First-principles data

According to DD-PBE0 on HSE06 geometries, Ge on Al's site next to Si on Al's site in alpha-Al2O3 in R-3c (charge +1, spin 1/2, about C1 symmetry, nucleus: O with 3 Al at 1.85 to 1.95 Å and 1 Ge at 2.14 Å, 2.14 Å from the atom with the most spin) (remark: this charge is never the stable one) has an isotropic ¹⁷O hyperfine coupling a of -66.0 MHz, an axial ¹⁷O hyperfine coupling b (A∥ = a + 2b) of -11.9 MHz, a quadrupole coupling eQVzz/h of ¹⁷O of 2.20 MHz and a net spin on the atom (in its Voronoi cell) of 0.072 electrons. According to HSE06, a Mn-for-Sn substitution in cassiterite (SnO2) (charge 0, spin 3/2, about D2h symmetry, nucleus: O with 3 Sn at 2.06 to 2.08 Å, 4.62 Å from the atom with the most spin, mean of 2 alike) has an isotropic ¹⁷O hyperfine coupling a of 0.27 MHz, an axial ¹⁷O hyperfine coupling b (A∥ = a + 2b) of 0.27 MHz, a quadrupole coupling eQVzz/h of ¹⁷O of 6.84 MHz, a field-gradient asymmetry η of 0.22, a net spin on the atom (in its Voronoi cell) of -0.005 electrons and a net p spin on the atom (in its PAW sphere) of -0.005 electrons. At the PBEsol on HSE06 geometries level, a complex of the Na interstitial and a B-for-Si substitution in α-quartz SiO2 in P3221, #154 (charge -1, spin 1/2, about C1 symmetry, nucleus: O with 2 Si at 1.61 to 1.71 Å, 1.71 Å from the atom with the most spin) (remark: this charge is never the stable one) shows an isotropic ¹⁷O hyperfine coupling a of -112 MHz, an axial ¹⁷O hyperfine coupling b (A∥ = a + 2b) of -20.5 MHz, a quadrupole coupling eQVzz/h of ¹⁷O of -3.48 MHz and a net spin on the atom (in its Voronoi cell) of 0.140 electrons. At the r²SCAN on HSE06 geometries level, Hf on Mg's site in MgO in Fm-3m (charge 0, spin 1, about C2h symmetry, nucleus: O with 6 Mg at 2.10 to 2.11 Å, 3.64 Å from the atom with the most spin, mean of 4 alike) (remark: in a test radical the isotropic part was over 25% off the all-electron value) shows an isotropic ¹⁷O hyperfine coupling a of -9.52 MHz and an axial ¹⁷O hyperfine coupling b (A∥ = a + 2b) of -0.47 MHz. At the HSE06 level, a complex of a Ti-for-Hf substitution and a Sc-for-Hf substitution in m-HfO2 (charge 0, spin 1/2, about C1 symmetry, nucleus: O with 2 Hf at 2.15 to 2.23 Å and 1 Sc at 2.19 Å, with the most spin) (remark: a lower, rearranged state exists) shows an isotropic ¹⁷O hyperfine coupling a of -44.9 MHz, an axial ¹⁷O hyperfine coupling b (A∥ = a + 2b) of -120 MHz, a quadrupole coupling eQVzz/h of ¹⁷O of -14.1 MHz, a field-gradient asymmetry η of 0.10, a net spin on the atom (in its Voronoi cell) of 0.807 electrons and a net s spin on the atom (in its PAW sphere) of 0.011 electrons. At the PBEsol on HSE06 geometries level, a complex of the H interstitial and a P-for-Si substitution in HfSiO4 in I41/amd, #141 (charge -1, spin 1/2, about C1 symmetry, nucleus: O with 1 P at 1.78 Å and 2 Hf at 2.09 to 2.23 Å, 1.78 Å from the atom with the most spin) (remark: this charge is never the stable one) shows an isotropic ¹⁷O hyperfine coupling a of -101 MHz, an axial ¹⁷O hyperfine coupling b (A∥ = a + 2b) of -10.8 MHz, a quadrupole coupling eQVzz/h of ¹⁷O of -4.83 MHz and a net spin on the atom (in its Voronoi cell) of 0.090 electrons. According to r²SCAN on HSE06 geometries, Tc on Ge's site in rutile GeO2 in P42/mnm (charge +2, spin 1/2, about D2h symmetry, nucleus: O with 3 Ge at 1.88 to 1.93 Å, 3.33 Å from the atom with the most spin, mean of 4 alike) (remark: in a test radical the isotropic part was over 25% off the all-electron value) has an isotropic ¹⁷O hyperfine coupling a of -0.56 MHz and an axial ¹⁷O hyperfine coupling b (A∥ = a + 2b) of -0.26 MHz. According to r²SCAN on HSE06 geometries, a complex of a native O interstitial and a Ti-for-Zr substitution in m-ZrO2 (charge -1, spin 1/2, about C1 symmetry, nucleus: O with 3 Zr at 2.06 to 2.12 Å, 4.46 Å from the atom with the most spin) (remark: this charge is never the stable one; in a test radical the isotropic part was over 25% off the all-electron value) has an isotropic ¹⁷O hyperfine coupling a of -6.92 MHz and an axial ¹⁷O hyperfine coupling b (A∥ = a + 2b) of -3.94 MHz. According to PBEsol on HSE06 geometries, an Ag-for-Ga substitution in beta-Ga2O3 in C2/m, #12 (charge 0, spin 1, on the Ga site with 6 O at a mean 2.00 Å, about Cs symmetry, nucleus: O with 2 Ga at 1.81 to 1.82 Å and 1 Ag at 2.08 Å, 2.08 Å from the atom with the most spin) has an isotropic ¹⁷O hyperfine coupling a of -43.3 MHz, an axial ¹⁷O hyperfine coupling b (A∥ = a + 2b) of -11.2 MHz, a quadrupole coupling eQVzz/h of ¹⁷O of 7.50 MHz and a net spin on the atom (in its Voronoi cell) of 0.140 electrons. According to DD-PBE0 on HSE06 geometries, a W-for-Ti substitution in rutile TiO2 in P42/mnm, #136 (charge 0, spin 1, about Cs symmetry, nucleus: O with 1 W at 1.94 Å and 2 Ti at 1.96 to 2.06 Å, 2.06 Å from the atom with the most spin) has an isotropic ¹⁷O hyperfine coupling a of 2.65 MHz, an axial ¹⁷O hyperfine coupling b (A∥ = a + 2b) of -1.53 MHz, a quadrupole coupling eQVzz/h of ¹⁷O of 1.20 MHz and a net spin on the atom (in its Voronoi cell) of 0.014 electrons. According to DD-PBE0 on HSE06 geometries, a complex of a Si-for-Hf substitution and a C-for-O substitution in ordered Hf0.5Zr0.5O2 in Pc, #7 (polar orthorhombic phase, Hf and Zr in alternate (001) planes, charge -1, spin 1/2, on the O site with 2 Hf and 2 Zr at a mean 2.19 Å, about C1 symmetry, nucleus: O with 2 Zr at 2.03 to 2.12 Å and 1 Hf at 2.04 Å, 2.48 Å from the atom with the most spin) (remark: this charge is never the stable one) has an isotropic ¹⁷O hyperfine coupling a of -41.2 MHz, an axial ¹⁷O hyperfine coupling b (A∥ = a + 2b) of -9.83 MHz, a quadrupole coupling eQVzz/h of ¹⁷O of -0.87 MHz and a net spin on the atom (in its Voronoi cell) of 0.067 electrons. According to PBEsol on HSE06 geometries, an Os-for-In substitution in bixbyite In2O3 (charge +1, spin 1, on the In site with 6 O at a mean 2.18 Å, about Ci symmetry, nucleus: O with 1 Os at 2.05 Å and 3 In at 2.19 to 2.26 Å, 2.05 Å from the atom with the most spin, mean of 2 alike) has an isotropic ¹⁷O hyperfine coupling a of 2.75 MHz, an axial ¹⁷O hyperfine coupling b (A∥ = a + 2b) of -2.60 MHz, a quadrupole coupling eQVzz/h of ¹⁷O of -3.03 MHz and a net spin on the atom (in its Voronoi cell) of 0.052 electrons. According to r²SCAN on HSE06 geometries, a La-for-Zr substitution in ZrSiO4 in I41/amd, #141 (charge 0, spin 1/2, about C1 symmetry, nucleus: O with 1 Si at 1.64 Å and 2 Zr at 2.14 to 2.28 Å, 2.72 Å from the atom with the most spin) (remark: the defect's images may have set the spin's place; in a test radical the isotropic part was over 25% off the all-electron value) has an isotropic ¹⁷O hyperfine coupling a of -5.51 MHz and an axial ¹⁷O hyperfine coupling b (A∥ = a + 2b) of -2.50 MHz. At the PBEsol on HSE06 geometries level, Hf on Y's site next to a vacancy of Y in cubic Y2O3 in Ia-3 (charge -1, spin 1/2, on the Y site with 6 O at a mean 2.28 Å and the Y site with 6 O at a mean 2.28 Å, about C1 symmetry, nucleus: O with 3 Y at 2.14 to 2.21 Å, 3.18 Å from the atom with the most spin) (remark: this charge is never the stable one) shows an isotropic ¹⁷O hyperfine coupling a of -3.24 MHz, an axial ¹⁷O hyperfine coupling b (A∥ = a + 2b) of -9.82 MHz, a quadrupole coupling eQVzz/h of ¹⁷O of -2.01 MHz and a net spin on the atom (in its Voronoi cell) of 0.069 electrons. At the HSE06 level, W on In's site next to a vacancy of Zn in InGaZnO4 in P2/m (Ga and Zn ordered in rows, charge 0, spin 1/2, on the In site with 6 O at a mean 2.19 Å, about C1 symmetry, nucleus: O with 1 Ga at 1.92 Å, 2 In at 2.16 to 2.19 Å and 1 W at 2.60 Å, 2.6 Å from the atom with the most spin) (remark: sensitive to the k-mesh; rough, as it's sensitive to the k-mesh) shows an isotropic ¹⁷O hyperfine coupling a of -17.0 MHz and an axial ¹⁷O hyperfine coupling b (A∥ = a + 2b) of -1.44 MHz.